Ce2Sm2C2I2Br3 in No. 12 by r²SCAN+rVV10 -> local magnetic moment on Ce excluding the Sm 4f moments 0.99 Bohr magnetons
Li2SmGdF8 in No. 82 by r2SCAN -> local magnetic moment on Gd excluding the Sm 4f moments 6.87 Bohr magnetons